Simulation summary

PBEsol gives the (10-10) surface of Mn2Fe3Al4 in P-3m1 (14.1 Å film) a mean distance to the nearest neighbour of 2.390 Å, a distance between the film's outermost nuclei of 12.99 Å and a shortest distance between two atoms of 2.251 Å.